Simulation summary

| compound | space group | theory | surface energy [J/m²] |
|---|---|---|---|
| tetragonal HfInIr2 (1 0 0) | I4/mmm, No. 139 | r2SCAN | 2.2 |